Formula	Symmetry	Functional	Remark	Magnetization M [μB/atom]
MgFe2O3	C2/m	DFT-PBEsol	not the ground state	0.00